First-principles data

| Crystal | System | Theory | Remark | Quadrupole coupling eQVzz/h of ⁶⁹Ga [MHz] | Net spin on the atom (in its Voronoi cell) [electrons] |
|---|---|---|---|---|---|
| gallium mononitride | complex formed by a Fe-on-Ga substitution and a Li interstitial defect, charge 0, spin 2, about Cs symmetry, nucleus: Ga with 4 N at 1.91 to 1.96 Å, 3.06 Å from the atom with the most spin, mean of 2 alike | PBEsol on HSE06 geometries | - | -6.79 | 0.014 |
| monoclinic gallia | complex formed by a Li-on-Ga substitution and a Li interstitial defect, charge 0, spin 1/2, on the Ga site with 4 O at a mean 1.84 Å, about C1 symmetry, nucleus: Ga with 4 O at 1.82 to 1.86 Å, 3.31 Å from the atom with the most spin | PBEsol on HSE06 geometries | a lower, rearranged state exists | 16.1 | -0.001 |